DFT-PBEsol predicts that Ni<sub>Cu</sub> (site 1 of 2) in ordered CuIn<sub>0.5</sub>Ga<sub>0.5</sub>Se<sub>2</sub> (I-4) (1 out of 8) has a computed highest occupied to lowest unoccupied eigenvalue gap of 0.000 eV. PBE+D3(BJ) gives V<sub>W</sub> (q = 0) (site 3 of 4) in ordered WS<sub>0.25</sub>Se<sub>1.75</sub> (P3m1) (36 atoms/cell) a computed highest occupied to lowest unoccupied eigenvalue gap of 0.000 eV. PBEsol+D3 predicts that a neutral Sb-on-Se antisite (next to 3 Sb) in BiSbSe3 (R3m) (under -0.5% of biaxial strain in the (0001) plane, 35-atom cell) has a computed highest occupied to lowest unoccupied eigenvalue gap of 0.000 eV. HSE06+D3(BJ)-ATM gives P substituting for O (next to 1 Si) in HfSiO4 (Cmmm) (12.5% P) a computed highest occupied to lowest unoccupied eigenvalue gap of 0.755 eV, a total spin moment m<sub>s</sub> of the cell of 1 μ_B and a largest atomic spin magnetic moment of 0.353 μ_B. GFN1-xTB (tight binding) predicts that Ge<sub>3</sub>Si<sub>12</sub>P (P1) (far configuration) has a computed highest occupied to lowest unoccupied eigenvalue gap of 0.000 eV. rSCAN predicts that V<sub>Si</sub> (q = 0) (site 1 of 3) in open-framework silicon (Si24) (36 atoms/cell) (remark: doubtful: the moment doesn't fit the electron count, so bands are partly filled on this k-mesh) has a computed highest occupied to lowest unoccupied eigenvalue gap of 0.000 eV. AM05 gives Cl<sub>Se</sub> in ordered Mg<sub>0.5</sub>Zn<sub>0.5</sub>S<sub>0.75</sub>Se<sub>0.25</sub> (P3m1) ((0001) biaxial strain ε<sub>∥</sub> = +1.6% (ordered-cell indexing), 1 of 4 sublattice sites) a computed highest occupied to lowest unoccupied eigenvalue gap of 0.000 eV. DFT-PBEsol predicts that a neutral O interstitial in Ge3Si (P3m1) (32-atom cell) has a computed highest occupied to lowest unoccupied eigenvalue gap of 0.195 eV. HSEsol predicts that Ce<sub>Y</sub> in YIn<sub>2</sub>AlO<sub>6</sub> (R3) (14.3% Ce doping) (remark: doubtful: the step to a band edge, which was taken from another method's bands, may not hold here) has a computed highest occupied to lowest unoccupied eigenvalue gap of 0.149 eV. r2SCAN+D3(BJ) predicts that P<sub>S</sub> (site 1 of 5) in Hf<sub>3</sub>S<sub>5</sub>Se (P3m1) (1 out of 20) has a computed highest occupied to lowest unoccupied eigenvalue gap of 0.000 eV. DFT-PBEsol gives TiVAl2O6 (R-3) a computed highest occupied to lowest unoccupied eigenvalue gap of 0.000 eV. DFT-HSE06 predicts that Ge<sub>As</sub> (next to 1 Ga and 3 In) in ordered In<sub>0.5</sub>Ga<sub>0.5</sub>P<sub>0.25</sub>As<sub>0.75</sub> (R3m) (16.7% Ge doping) has a computed highest occupied to lowest unoccupied eigenvalue gap of 0.000 eV. HSEsol predicts that WMoS2Te2 (P-6m2) has a computed highest occupied to lowest unoccupied eigenvalue gap of 0.135 eV. DFT-PBEsol gives V<sub>O</sub> (q = 0) (site 1 of 4) in Bi<sub>2</sub>ZrWO<sub>8</sub> (C2) (24 atoms/cell) a computed highest occupied to lowest unoccupied eigenvalue gap of 0.762 eV. DFT-r2SCAN predicts that Nb<sub>Zr</sub> in HfZr<sub>2</sub>Se<sub>6</sub> (P-3m1) (25% Nb doping) (remark: doubtful: the moment doesn't fit the electron count, so bands are partly filled on this k-mesh) has a computed highest occupied to lowest unoccupied eigenvalue gap of 0.000 eV. r2SCAN+D3(BJ)-ATM predicts that Ta<sub>Ge</sub> (next to 2 S and 4 Se) in a sheet of GeSSe (1 out of 16) has a computed highest occupied to lowest unoccupied eigenvalue gap of 0.000 eV.